DFT results

gaseous CHCl (name: chloromethylene) was studied in PBE0-D3(BJ)//ωB97X-D3(BJ) (remark: a ground state's spin is unsure), where its E(triplet) − E(singlet) equals -0.04 eV.
gaseous MoO2(NEt2)⁻ (singlet, anion of: (diethylamido)dioxomolybdenum) was studied in B2GP-PLYP-D3(BJ)//ωB97X-D3(BJ), where its E(triplet) − E(singlet) equals 0.47 eV.
gaseous Os(OH)3⁻ (singlet, anion of: trihydroxoosmium) was studied in r²SCAN-D4//ωB97X-D3(BJ) (remark: a ground state's spin is unsure), where its E(triplet) − E(singlet) equals 0.10 eV and its electronic energy of the S = 2 state with respect to the S = 0 state equals 0.30 eV.
gaseous Hf(NH2)⁺ (singlet, cation of: amidohafnium) was studied in r²SCAN-D4//ωB97X-D3(BJ), where its E(triplet) − E(singlet) equals 0.18 eV.
Within r²SCAN-D4//ωB97X-D3(BJ), gaseous WF3(OH) (name: trifluoro(hydroxo)tungsten) is found to have an E(triplet) − E(singlet) of 0.44 eV.
gaseous C6F5⁺ (singlet, cation of: pentafluorophenyl radical) was studied in r²SCAN-D4//ωB97X-D3(BJ) (remark: a ground state's spin is unsure), where its E(triplet) − E(singlet) equals 0.02 eV.
Within r²SCAN-D4//ωB97X-D3(BJ), gaseous Ta(NtBu)(NEtMe) (name: (tert-butylimido)(ethylmethylamido)tantalum) is found to have an E(triplet) − E(singlet) of 0.26 eV.
Within ωB97M-V//ωB97X-D3(BJ), gaseous IrHCl3⁺ (singlet, cation of: trichlorohydridoiridium) is found to have an E(triplet) − E(singlet) of 0.34 eV.
gaseous Co(CO)2⁻ (singlet, anion of: dicarbonylcobalt) was studied in PBE0-D3(BJ)//ωB97X-D3(BJ) (remark: a ground state's spin is unsure), where its E(triplet) − E(singlet) equals 0.12 eV.
gaseous ScCl2⁻ (singlet, anion of: scandium dichloride) was studied in ωB97M-V//ωB97X-D3(BJ), where its E(triplet) − E(singlet) equals 0.40 eV.
Within ωB97M-V//ωB97X-D3(BJ), gaseous ZrHF2⁻ (singlet, anion of: difluorohydridozirconium) is found to have an E(triplet) − E(singlet) of 0.15 eV.
Within r²SCAN-D4//ωB97X-D3(BJ), gaseous Ti(OH)3⁻ (singlet, anion of: trihydroxotitanium) is found to have an E(triplet) − E(singlet) of 0.16 eV.
gaseous Ga(acac)2⁻ (singlet, rearranged, anion of: bis(acetylacetonato)gallium) was studied in B2GP-PLYP-D3(BJ)//ωB97X-D3(BJ), where its E(triplet) − E(singlet) equals 0.82 eV.
gaseous HfCl2Br⁻ (singlet, anion of: bromodichlorohafnium) was studied in PBE0-D3(BJ)//ωB97X-D3(BJ), where its E(triplet) − E(singlet) equals 0.29 eV.
gaseous TaO(OH) (name: hydroxooxotantalum) was studied in r²SCAN-D4//ωB97X-D3(BJ), where its E(triplet) − E(singlet) equals 0.21 eV.
gaseous IrO2Cl (name: chlorodioxoiridium) was studied in PBE0-D3(BJ)//ωB97X-D3(BJ), where its E(triplet) − E(singlet) equals 0.45 eV.
Within ωB97M-V//ωB97X-D3(BJ), gaseous Ta(NH2)4⁻ (singlet, anion of: tetraamidotantalum) (remark: the ion is at best metastable) is found to have an E(triplet) − E(singlet) of 0.40 eV.
gaseous IrOBr2⁺ (singlet, cation of: dibromooxoiridium) was studied in r²SCAN-D4//ωB97X-D3(BJ), where its E(triplet) − E(singlet) equals 0.07 eV.
Within PBE0-D3(BJ)//ωB97X-D3(BJ), gaseous PtBr3⁻ (singlet, anion of: platinum tribromide) is found to have an E(triplet) − E(singlet) of 0.30 eV.
Within ωB97M-V//ωB97X-D3(BJ), gaseous Sc(OMe) (name: methoxoscandium) is found to have an E(triplet) − E(singlet) of 0.39 eV.
Within r²SCAN-D4//ωB97X-D3(BJ), gaseous Mo(PhEt)(CO)2 (name: dicarbonyl(ethylbenzene)molybdenum) is found to have an E(triplet) − E(singlet) of 0.35 eV.
Within B2GP-PLYP-D3(BJ)//ωB97X-D3(BJ), gaseous OsMe3⁻ (singlet, anion of: trimethylosmium) is found to have an E(triplet) − E(singlet) of 0.41 eV.
gaseous La(OH)2⁻ (singlet, anion of: dihydroxolanthanum) was studied in ωB97M-V//ωB97X-D3(BJ), where its E(triplet) − E(singlet) equals 0.64 eV.
Within r²SCAN-D4//ωB97X-D3(BJ), gaseous RhCl2Br (name: bromodichlororhodium) (remark: a ground state's spin is unsure) is found to have an E(triplet) − E(singlet) of -0.27 eV and an electronic energy of the S = 2 state with respect to the S = 0 state of -0.03 eV.
Within PBE0-D3(BJ)//ωB97X-D3(BJ), gaseous MoO2F⁻ (singlet, anion of: fluorodioxomolybdenum) is found to have an E(triplet) − E(singlet) of 0.06 eV.
gaseous ZrF2Cl⁻ (singlet, anion of: chlorodifluorozirconium) was studied in r²SCAN-D4//ωB97X-D3(BJ), where its E(triplet) − E(singlet) equals 0.17 eV.
Within PBE0-D3(BJ)//ωB97X-D3(BJ), gaseous PBr2⁻ (singlet, anion of: phosphorus dibromide) is found to have an E(triplet) − E(singlet) of 0.18 eV.
Within ωB97M-V//ωB97X-D3(BJ), gaseous ZrMeF2⁻ (singlet, anion of: difluoro(methyl)zirconium) is found to have an E(triplet) − E(singlet) of 0.44 eV.
gaseous Zr(MeCp)Me(OMe)⁻ (singlet, anion of: methoxo(methyl)(methylcyclopentadienyl)zirconium) was studied in B2GP-PLYP-D3(BJ)//ωB97X-D3(BJ), where its E(triplet) − E(singlet) equals 0.26 eV.
gaseous Nb(OEt)3 (name: triethoxoniobium) was studied in ωB97M-V//ωB97X-D3(BJ), where its E(triplet) − E(singlet) equals 0.36 eV.
gaseous CMe2 (name: dimethylcarbon) was studied in ωB97M-V//ωB97X-D3(BJ) (remark: a ground state's spin is unsure), where its E(triplet) − E(singlet) equals 0.20 eV.
Within ωB97M-V//ωB97X-D3(BJ), gaseous MoO(acac)⁻ (singlet, anion of: (acetylacetonato)oxomolybdenum) (remark: the triplet is spin-contaminated, so the true gap may differ much; spin-contaminated) is found to have an E(triplet) − E(singlet) of 0.15 eV.